DFT results

rev-vdW-DF2 gives Co(CH3N(CH3)CH2CHN(CH3)CH3)* → Co* + CH3N(CH3)CH2CHN(CH3)CH3* on Co(0001) a Co–N distance in the transition state, breaking bond of 2.88 Å, a ν‡ (magnitude of the imaginary frequency, fixed slab) of 62 cm-1, a q_ads(TS), net Bader charge of -0.22 e and a ZPVE correction to the forward barrier height of -0.06 eV.
rev-vdW-DF2 predicts that the reaction Co(CO)2(NO)* → Co(CO)2* + NO* on Co/Si-terminated CoSi2(110) has a Co–N distance in the transition state, breaking bond of 2.38 Å, a ν‡ (magnitude of the imaginary frequency, fixed slab) of 135 cm-1, a q_ads(TS), net Bader charge of -0.44 e and a ZPVE correction to the forward barrier height of -0.01 eV.